Computed values

At the r2SCAN level, hexagonal Ba2CrRuO6 (space group P6_3mc) shows a magnetic moment of 0.40 μB per atom.

At the r2SCAN level, monoclinic Sr2LaGaS5 (space group P2_1/c) shows a magnetic moment of 0.00 μB per atom.